Formula	Space group	System	Theory	Median phonon mean free path for heat conduction [nm]	Median heat-carrier speed [km s⁻¹]	Median lifetime of the phonons responsible for heat conduction [ps]
trigonal MgSnTeO6	P-31c	at a temperature of 600 K	r2SCAN meta-GGA	34	3.9	8.3
YCu2O4	C2/c	at 600 K	r2SCAN meta-GGA	31	3.3	8.3
monoclinic NiScF5	C2/c	at a temperature of 300 K	r²SCAN+U	6.8	3.2	1.9
hexagonal tungsten sulfide selenide	P-6m2	at a temperature of 300 K	r²SCAN+rVV10	280	2.7	65
monoclinic yttrium orthoniobate	-	at a temperature of 600 K	r2SCAN meta-GGA	5.1	3.1	1.5
orthorhombic zinc tantalate	Pbcn	at a temperature of 300 K	r2SCAN meta-GGA	23	2.3	7.9
monoclinic ZnFe(PO4)2	P2_1/m	at a temperature of 600 K	r²SCAN+U	11	3.1	3.1
AgGa2AsSe2	I-4m2	at 300 K	r²SCAN+rVV10	10	1.6	5.2